compound; symmetry; system; method; remark; result
α-gallium nitride; -; defect pair of sulfur at the nitrogen position and scandium at the gallium position, charge +1, atom: Sc with 4 N at 2.03 to 2.44 Å and 1 S at 2.48 Å, part of the defect; r2SCAN ΔSCF; such values missed their lab check, which had only other elements; "ΔE_B(Sc 2p) relative to Sc_Ga (q = 0) 0.38 eV; initial-state Sc 2p binding-energy shift with respect to the Sc_Ga defect with charge 0 0.48 eV; Sc 2p XPS shift due to final-state effects (referenced to scandium substituting for gallium in the 0 charge state) -0.10 eV"
amorphous In-Zn oxide (In:Zn = 1:5); -; "O atom (neighbours Zn at 1.94 Å (which has 3 O), Zn at 1.98 Å (4 O), Zn at 2.05 Å (4 O), Zn at 2.25 Å (3 O); 2.91 Å from the defect) at an O vacancy (charge 0; the missing O was bonded to 1 In and 3 Zn; nearest metals Zn at 1.5 Å, Zn at 2.0 Å, Zn at 2.4 Å, In at 2.5 Å and Zn at 3.1 Å)"; r2SCAN with half a core hole; "such values missed their lab check; a learned potential made the glass"; "O K-edge XAS onset shift vs. the same atom in the defect-free structure -0.81 eV; O K-edge NEXAFS centroid shift referenced to the same atom without the defect -0.43 eV"
alpha-Al2O3; R-3c; Ca on Al's site next to Ga on Al's site, charge 0, spin 1/2, about C1 symmetry, nucleus: O with 3 Al at 1.87 to 2.00 Å, with the most spin; r2SCAN on HSE06 geometries; in a test radical the isotropic part was over 25% off the all-electron value; "¹⁷O Fermi contact term -77.1 MHz; electron–nuclear dipolar coupling constant T for ¹⁷O (A∥ = A_iso + 2T) -80.9 MHz"
RuO2 (ruthenium(IV) oxide); P4_2/mnm; V_Ru–N complex, N neighboring 1 O, after a single O hop from its own site to one normally held by Ru; r2SCAN+rVV10 on rescaled r2SCAN geometries; "not checked against measurements; run without spin, though r2SCAN would give the crystal moments"; "binding energy of interstitial nitrogen to the vacancy excluding ZPE (positive for attraction) 2.79 eV; trapping energy of interstitial nitrogen at the vacancy (positive if trapping is favourable, including r2SCAN zero-point energy) 2.76 eV"
HfSiO4 with an amorphous structure; -; reaction Si-O + CH3OH → Si-OCH3 + H-O of one molecule with one Si-O bond, at one 1.62 Å bond of the attacked SiO4 unit, selected for low transition-state energy, the leaving O bound to 1 Si and 2 Hf at 93° and 171° from the bond; r2SCAN+rVV10; "a learned potential made the glass; other bonds change too"; ZPE correction to the energy of the unreacted molecule next to the bond (relative to the free gas and bare glass) 0.13 eV
H-passivated Ge(110); -; "reaction GeH3SiH3(g) + H* → SiH3* + GeH4(g) (exchange with a surface group; the two bonds swap partners) at a surface Ge atom, 1.36 nm² surface cell"; transition-state theory on r2SCAN+rVV10; not checked against measurements; "log₁₀ of the rate of crossing the barrier from the gas, per free site, in s⁻¹, at p = 1 Torr and T = 300 °C -15.4; log₁₀ of the rate of crossing the barrier from the gas, per free site, in s⁻¹, at p = 1 Torr and T = 400 °C -12.7; log₁₀ of the rate of crossing the barrier from the gas, per free site, in s⁻¹, at p = 1 Torr and T = 500 °C -10.7; log10 of the rate constant in s⁻¹ from the adsorbed state at 300 °C -6.3; log10 of the rate constant in s⁻¹ from the adsorbed state at 400 °C -3.5"
isolated AlN(0001) slab of 6 cation planes built from the P6_3mc wurtzite phase; -; 2×2 supercell of area 33 Å², with 1 N³⁻ transferred across the film from its negative to its positive face; r2SCAN+rVV10; "not checked against measurements; unsure, as the film's gap is nearly or fully closed in r2SCAN+rVV10; the bare film is only metastable"; E(film with charges on its faces) − E(bare film), per charge pair -1.665 eV
reaction N2H4* → 2 NH2* on Ru(10-15) precovered with 1.8 PhEt per nm²; -; 1.69 nm² cell, PhEt: ethylbenzene; RPBE//rev-vdW-DF2; not checked against measurements; energy change of the surface reaction, each species adsorbed on its own -2.50 eV